First-principles data

Compound  Case  Method  Remark  Result
heavily doped CdTe (F-43m) with 6.25% substitution of Cd by Na ([Na] = 9.0×10²⁰ cm⁻³)  periodic array of neutral dopants, at the undoped r2SCAN+rVV10 lattice, no spin-orbit coupling  LAK on r²SCAN geometries  not checked against measurements  VBM position above E<sub>F</sub> 0.175 eV; E<sub>C</sub> − E<sub>F</sub> 1.703 eV
Hg-substituted InAs (F-43m, In-site dopant fraction 6.25%, dopant concentration 1.1×10²¹ cm⁻³)  periodic array of neutral dopants, at the undoped r2SCAN+rVV10 lattice, no spin-orbit coupling  HSE06 on r²SCAN geometries  not checked against measurements  rigid-band E<sub>V</sub> − E<sub>F</sub> of the undoped host at the same hole density 0.295 eV; density of states at the Fermi energy for a rigid-band model of the pristine host with equal hole density 6e+21 per eV per cm³
AlSb (F-43m) with Cd on 6.25% of the Al sites (1.1×10²¹ cm⁻³)  periodic array of neutral dopants, at the undoped r2SCAN+rVV10 lattice, no spin-orbit coupling  r2SCAN  not checked against measurements  Fermi level position below the valence band maximum of the undoped host at the same hole concentration with a jellium background 0.271 eV
Si<sub>3</sub>Ge (P-4m2) doped with aluminum to 1.9×10²⁰ cm⁻³ (0.521% of the silicon sites)  ordered alloy, periodic array of neutral dopants, site beside 2 Si and 2 Ge, at the undoped r2SCAN lattice, site symmetry mm2, no spin-orbit coupling  TASK on r²SCAN geometries  not checked against measurements; another form is close in energy, and other methods may prefer it  VBM position above E<sub>F</sub> 0.126 eV; E<sub>C</sub> − E<sub>F</sub> 0.852 eV
heavily doped AlSb (F-43m) with 3.12% substitution of Sb by Si ([Si] = 5.4×10²⁰ cm⁻³)  periodic array of neutral dopants, at the undoped r2SCAN+rVV10 lattice, no spin-orbit coupling  r2SCAN  not checked against measurements  VBM position above E<sub>F</sub> 0.171 eV; E<sub>C</sub> − E<sub>F</sub> 1.613 eV
heavily doped GaP (F-43m) with 1.56% substitution of Ga by Mg ([Mg] = 3.9×10²⁰ cm⁻³)  periodic array of neutral dopants, at the undoped r2SCAN lattice, no spin-orbit coupling  LAK on r²SCAN geometries  not checked against measurements  rigid-band E<sub>V</sub> − E<sub>F</sub> of the undoped host at the same hole density 0.132 eV; density of states at the Fermi energy for a rigid-band model of the pristine host with equal hole density 4.5e+21 per eV per cm³
2H-MoS2 (P63/mmc) with Nb on 3.12% of the Mo sites (5.8×10²⁰ cm⁻³)  bulk layered crystal, periodic array of neutral dopants, at the undoped r2SCAN+rVV10 lattice, no spin-orbit coupling  r²SCAN on r²SCAN+rVV10 geometries  not checked against measurements  rigid-band E<sub>V</sub> − E<sub>F</sub> of the undoped host at the same hole density 0.321 eV; density of states at the Fermi energy for a rigid-band model of the pristine host with equal hole density 2.9e+21 per eV per cm³
heavily doped SiGe (F-43m) with 1.56% substitution of Si by Tl ([Tl] = 3.7×10²⁰ cm⁻³)  ordered alloy, periodic array of neutral dopants, at the undoped r2SCAN lattice, no spin-orbit coupling  TASK on r²SCAN geometries  not checked against measurements  Fermi level position below the valence band maximum of the undoped host at the same hole concentration with a jellium background 0.213 eV
GaAlAs<sub>2</sub> (P-4m2) doped with carbon to 6.8×10²⁰ cm⁻³ (3.12% of the arsenic sites)  ordered alloy, periodic array of neutral dopants, at the undoped r2SCAN lattice, no spin-orbit coupling  LAK on r²SCAN geometries  not checked against measurements  rigid-band E<sub>V</sub> − E<sub>F</sub> of the undoped host at the same hole density 0.185 eV; density of states at the Fermi energy for a rigid-band model of the pristine host with equal hole density 5.9e+21 per eV per cm³
c-Ge (Fd-3m) at a substitutional Be doping level of 3.4×10²⁰ cm⁻³ (atomic fraction 0.781%)  periodic array of neutral dopants, at the undoped r2SCAN lattice, no spin-orbit coupling, conduction band edge taken at L  LAK on r²SCAN geometries  not checked against measurements  VBM position above E<sub>F</sub> 0.306 eV; E<sub>C</sub> − E<sub>F</sub> 1.010 eV
heavily doped ZnTe (F-43m) with 3.12% substitution of Te by As ([As] = 5.6×10²⁰ cm⁻³)  periodic array of neutral dopants, at the undoped r2SCAN+rVV10 lattice, no spin-orbit coupling  r2SCAN  not checked against measurements  VBM position above E<sub>F</sub> 0.153 eV; E<sub>C</sub> − E<sub>F</sub> 1.958 eV
heavily doped ZnSe (F-43m) with 3.12% substitution of Se by As ([As] = 6.9×10²⁰ cm⁻³)  periodic array of neutral dopants, at the undoped r2SCAN lattice, no spin-orbit coupling  TASK on r²SCAN geometries  not checked against measurements  VBM position above E<sub>F</sub> 0.103 eV; E<sub>C</sub> − E<sub>F</sub> 2.778 eV